P42/nmc tetragonal HfO2, Gd on 6.25% of cation sites, compensating O vacancies on 1.56% of O sites, coherent with the (001) plane of the polar phase at +3% biaxial strain, in its own most stable orientation, one SQS supercell (Hf30Gd2O63)
functional: PBEsol
remark: the same calculation in r2SCAN+rVV10 missed its lab check; the tetragonal cell is distorted, and is tetragonal only on average
total energy relative to the ferroelectric orthorhombic (Pca2_1) film: -11.2 meV per formula unit

o-hafnium(IV) oxide in Pca2_1, Sc substitutional on Hf paired with H in an interstitial position, charge -2, C1 symmetry, atom: the defect's H, with 2 Hf and 5 O as neighbours
functional: r2SCAN
ω_E (stiffest axis, all other atoms clamped): 1554 1/cm
ν̃_E (intermediate-stiffness axis, all other atoms fixed): 1352 1/cm
Einstein wavenumber along the softest principal axis (all other atoms fixed): 1064 1/cm

Si0.5Ge0.5(100) surface with OH bound to the Si atom and H to the Ge atom of each dimer, on alternating sides of the row, surface O atom (bonded to Si, and to Ti of the adsorbate; level with the adsorbate-free surface's top heavy atom) beside the adsorbed product of the step O-H* + Ti(NMe2)4 → O-Ti(NMe2)3* + HNMe2, coverage = 0.82/nm2
functional: PBEsol ΔSCF on r2SCAN+rVV10 geometries
remark: its lab check passed, but had no case like this; one random arrangement of the alloy; the product may have lower forms
E_B(O 1s) (adsorbate-free surface E_vac = 0, calibrated to one experimental line): 534.79 eV

Hf0.5Zr0.5O2:Tb (Pca2₁, 6.25% cation-site substitution, 1.56% of O sites vacant for charge balance), at zero stress, one Hf15Zr15Tb2O63 SQS realization, spatially uniform switching, roles of polar and spacer layers exchanged
functional: r2SCAN+rVV10
remark: not checked against measurements
ΔE_sw (switching barrier): 48.5 meV per formula unit
relative energy of the reversed state (initial state = 0, dopants not redistributed): 17.9 meV per formula unit
½ΔP on switching, c-axis component: 48.6 μC/cm2

freestanding ZrO2 membrane with (211) faces and 5 cation layers, derived from the antipolar orthorhombic Pbca polymorph, each surface loses 4 O per 91 Å² cell and gains 2 F per O lost, hkl referred to a 10.1 × 5.3 × 5.1 Å cell
functional: r2SCAN+rVV10
remark: not checked against measurements
layer-averaged cation Bader charge (cation layer 1 from the surface, mean of top and bottom): 2.71 e
layer-averaged cation Bader charge (cation layer 2 from the surface, mean of top and bottom): 2.68 e
layer-averaged cation Bader charge (cation layer 3 from the surface, mean of top and bottom): 2.68 e

hydroxylated anatase TiO2(001), with 4.7 terminal OH per nm², reaction O-H* + TiCp2Me2 → O-Ti(C5H5)2Me* + CH4 (first ligand exchange), 1.28 nm² cell
functional: RPBE//r2SCAN+rVV10
remark: r2SCAN+rVV10 missed its lab check on barriers
ΔE‡ (from the adsorbed state): 0.42 eV
transition state energy with respect to the isolated reactants: 0.64 eV
reverse reaction barrier relative to the adsorbed product state: 1.75 eV
max(E_j − E_i) over all states i and later states j of the reaction path, including the desorbed state: 0.64 eV

alpha-quartz SiO2 in P3221, Mg on Si's site next to Sn on Si's site, charge -1, spin 1/2, about C1 symmetry, nucleus: Si with 4 O at 1.60 to 1.62 Å, 4.62 Å from the atom with the most spin
functional: r2SCAN on HSE06 geometries
remark: HSE06, which gave the structure, may spread the hole too far
local spin population from Voronoi analysis: 0.000 electrons

reaction Mo(CH2CHCH2)Cp(CO)2(g) + 7 N2H4(g) → Mo(s) + CH3CHCH2(g) + 5 HCN(g) + 2 CO(g) + 9 NH3(g)
functional: rev-vdW-DF2
remark: this method missed its lab check, putting depositions too far uphill
ΔE_elec of reaction: -1.38 eV
Gibbs free energy of reaction at 200 °C and 1 bar partial pressure of each gas: -9.04 eV
Gibbs free energy of reaction at 300 °C and 1 bar partial pressure of each gas: -10.45 eV
Gibbs free energy of reaction at 400 °C and 1 bar partial pressure of each gas: -11.86 eV